Calculated properties

Compound, Case, Theory, Result
Mo at the (11-21)[1-100] symmetric tilt grain boundary in hcp Ru, "substituting for Ru, 1.19 solute atoms per nm²", r²SCAN, minimum Mo–Ru separation 2.55 angstrom; Bader-analysis charge state of the molybdenum solute (negative = electrons gained) 0.85 e; expansion normal to the boundary relative to the clean boundary 0.01 angstrom
substitutional Mo on Ru sites at the Σ3 (111)[1-10] STGB in CsCl-structured RuAl, 1.62 solute atoms per nm², r²SCAN, minimum Mo–Ru separation 2.36 angstrom; minimum Mo–Al separation 2.61 angstrom; Bader-analysis charge state of the molybdenum solute (negative = electrons gained) 0.06 e; expansion normal to the boundary relative to the clean boundary 0.03 angstrom